When GdSiO (C2/m, No. 12) is calculated with TM, the largest local spin magnetic moment μ_spin is 6.721 Bohr magnetons.